Q: What does PET-MAD-S 1.6 (machine-learned potential) give for GeSi4C5 [I-4m2]?
A: The elastic stiffness constant C$_{44}$ is 224.7 GPa, the Poisson's ratio from the Hill-averaged bulk and shear moduli is 0.169, the calculated Vickers hardness (empirical relation) is 25.83 GPa, the polycrystalline longitudinal sound velocity is 10.60 km s⁻¹, the polycrystalline transverse sound velocity is 6.693 km s⁻¹ and the Θ$_D$ (elastic) is 996.5 K.

Q: What does GGA-PBE give for body-centered cubic Sr?
A: The elastic stiffness constant C$_{44}$ is 14.66 GPa and the Poisson's ratio from the Hill-averaged bulk and shear moduli is 0.279.
Experimentally, Sr (α (A1), Fm-3m) has a Poisson's ratio of 0.28 (298 K).